First-principles data

* hexagonal IrSr3N3 [P63/m]: r2SCAN lattice constant a 7.685 Å, lattice constant c 5.297 Å
* tetragonal BiHfMg [I4/mmm]: r2SCAN lattice constant a 4.394 Å, lattice constant c 15.02 Å
* triclinic Ga2AsSb [P1], tellurium dopant on an antimony site (Te_Sb) (site 3 of 4), 1 in 8: r2SCAN lattice constant a 4.207 Å, lattice constant b 7.244 Å, lattice constant c 14.47 Å, mean distance from the doped site to its 4 nearest neighbours 2.749 Å, change in volume per atom 1.380 %
* tetragonal NiCrCaAs2 [I-4m2], tungsten dopant on a chromium site (W_Cr), 1 in 5: r2SCAN (remark: doubtful) lattice constant a 3.886 Å, lattice constant c 12.27 Å, mean distance from the doped site to its 4 nearest neighbours 2.409 Å, change in volume per atom 1.292 %
* Ta2GaC MAX phase [P63/mmc], Mo substituting for Ta, 1 in 16: r2SCAN lattice constant a 3.110 Å, lattice constant c 13.49 Å, mean distance from the doped site to its 3 nearest neighbours 2.163 Å, change in volume per atom -0.314 %
* C40 MoSi2: r2SCAN lattice constant a 4.587 Å, lattice constant c 6.579 Å, density 6.320 g/cm³, mean distance to the nearest neighbour 2.556 Å, mean distance from Si to its 10 nearest neighbours 2.613 Å; vs experiment: a = 4.605 Å (CrSi2 type (C40), high-temperature), density = 6.32 g/cm³ (β, CrSi2 type)
* monoclinic Zn2Hg3MgS6 [Cm]: HSE06 lattice constant a 14.96 Å, lattice constant b 4.022 Å, lattice constant c 9.619 Å
* tetragonal Au9PdPt2 [P4/mmm]: r2SCAN lattice constant a 4.068 Å, lattice constant c 12.23 Å
* tetragonal SnAlGa5 [P4/mmm]: r2SCAN lattice constant a 4.037 Å, lattice constant c 8.452 Å
* monoclinic SnHf5Sb2 [C2/c], indium dopant on a tin site (In_Sn), 1 in 4: r2SCAN lattice constant a 12.39 Å, lattice constant b 11.03 Å, lattice constant c 5.657 Å, mean distance from the doped site to its 10 nearest neighbours 2.942 Å, change in volume per atom -0.042 %
* La3Pd3Ge, (010) film, about 9 Å thick (on the ordered crystal's own axes): PBEsol lattice constant a 4.131 Å, lattice constant b 18.75 Å, mean distance to the nearest neighbour 2.728 Å, height between the outermost atoms 6.952 Å
* rhombohedral Cd2Mg2Se3Te [R3m], bismuth dopant on a tellurium site (Bi_Te), 1 in 4: r2SCAN lattice constant a 4.330 Å, lattice constant c 43.14 Å, mean distance from the doped site to its 4 nearest neighbours 2.821 Å, change in volume per atom 0.176 %
* CdI2-type ZrTe2, yttrium dopant on a zirconium site (Y_Zr), 1 in 9: r²SCAN+D3(BJ) lattice constant a 4.020 Å, lattice constant c 6.700 Å, mean distance from the doped site to its 6 nearest neighbours 3.019 Å, change in volume per atom 1.617 %
* tetragonal Zn2IrMg [I4/mmm]: r2SCAN lattice constant a 3.806 Å, lattice constant c 7.897 Å, density 10.09 g/cm³, mean distance to the nearest neighbour 2.691 Å, shortest distance between two atoms 2.691 Å
* ScAg5O9 [P1], middle pair: HSE06 lattice constant a 7.741 Å, lattice constant b 7.691 Å, lattice constant c 8.254 Å, shortest distance between the two Sc atoms 3.306 Å
* Tl2Se5, thin (010)-oriented layer, about 12 Å thick: PBEsol lattice constant a 4.888 Å, lattice constant b 9.261 Å, mean distance to the nearest neighbour 2.614 Å, height between the outermost atoms 12.18 Å
* monoclinic In2Pd2AgAu [Cm]: r2SCAN (remark: doubtful: two programs disagree under PBEsol) lattice constant a 7.822 Å, lattice constant b 4.693 Å
* MgHgSi2As4 [I-4], Te substituting for As, 1 in 20: r2SCAN lattice constant a 5.947 Å, lattice constant c 10.92 Å, mean distance from the doped site to its 4 nearest neighbours 2.774 Å, change in volume per atom 1.930 %
* tetragonal Zn4CsAs3 [P4/mmm], rubidium dopant on a cesium site (Rb_Cs), 1 in 4: r2SCAN lattice constant a 4.166 Å, lattice constant c 10.63 Å, mean distance from the doped site to its 20 nearest neighbours 4.022 Å, change in volume per atom -0.983 %
* Sr3MgIn2, (110) film, about 9 Å thick: PBEsol lattice constant a 5.742 Å, lattice constant b 12.03 Å, mean distance to the nearest neighbour 3.427 Å, height between the outermost atoms 5.807 Å
* ScGa3Al3N7 [Cm], C substituting for N (site 3 of 7), 1 in 21: HSE06 lattice constant a 10.60 Å, lattice constant b 3.192 Å, lattice constant c 9.506 Å, mean distance from the doped site to its 4 nearest neighbours 1.991 Å, change in volume per atom 0.824 %
* orthorhombic RuB2, carbon dopant on a boron site (C_B), 1 in 16: r2SCAN lattice constant a 2.864 Å, lattice constant b 4.626 Å, lattice constant c 4.051 Å, mean distance from the doped site to its 3 nearest neighbours 1.643 Å, change in volume per atom -0.213 %
* monoclinic HgCd4S3Te2 [Cm]: r2SCAN lattice constant a 7.536 Å, lattice constant b 4.351 Å, lattice constant c 17.99 Å
* triclinic PtSi3P2 [P1], boron dopant on a silicon site (B_Si) (site 1 of 6), 8.33% B: r2SCAN lattice constant a 4.794 Å, lattice constant b 5.484 Å, lattice constant c 8.012 Å, mean distance from the doped site to its 4 nearest neighbours 2.090 Å, change in volume per atom -2.842 %
* hexagonal BiK2Rb [P-6m2], barium dopant on a potassium site (Ba_K) (next to 3 Bi and 6 K), 1 in 12: r2SCAN lattice constant a 6.227 Å, lattice constant c 11.36 Å, mean distance from the doped site to its 9 nearest neighbours 3.954 Å, change in volume per atom 0.863 %
* rhombohedral Cu3Ag2Pd6 [R-3m], platinum dopant on a palladium site (Pt_Pd) (next to 6 Cu and 6 Pd), 5.56% Pt: r2SCAN lattice constant a 2.758 Å, lattice constant c 72.48 Å, mean distance from the doped site to its 12 nearest neighbours 2.686 Å, change in volume per atom 0.007 %
* AlB2-type MnB2, beryllium dopant on a manganese site (Be_Mn), 1 in 8: r2SCAN lattice constant a 2.994 Å, lattice constant c 3.017 Å, mean distance from the doped site to its 12 nearest neighbours 2.267 Å, change in volume per atom -0.959 %
* trigonal Zr3SSe4Te [P3m1], iodine dopant on a sulfur site (I_S), 1 in 4: r²SCAN+D3(BJ) lattice constant a 3.802 Å, lattice constant c 19.00 Å, mean distance from the doped site to its 3 nearest neighbours 2.977 Å, change in volume per atom 1.938 %
* delafossite CuLaO2 [R-3m], lithium dopant on a copper site (Li_Cu), 1 in 8: HSE06 lattice constant a 3.824 Å, lattice constant c 17.10 Å, mean distance from the doped site to its 2 nearest neighbours 1.801 Å, change in volume per atom -0.191 %
* monoclinic Zr3HfN4 [C2/m]: r2SCAN lattice constant a 10.72 Å, lattice constant b 3.227 Å, lattice constant c 5.601 Å, β of the conventional cell 100.0 °
* tetragonal PtRh3Y4 [P4/mmm], aluminum dopant on a platinum site (Al_Pt), 1 in 4: r2SCAN lattice constant a 4.853 Å, lattice constant c 6.924 Å, mean distance from the doped site to its 8 nearest neighbours 3.041 Å, change in volume per atom 0.741 %
* Ba5Sr4Ca4 [P-1], Y substituting for Sr, 1 in 8: r2SCAN lattice constant a 4.849 Å, lattice constant b 12.46 Å, lattice constant c 12.08 Å, mean distance from the doped site to its 14 nearest neighbours 4.306 Å, change in volume per atom -2.643 %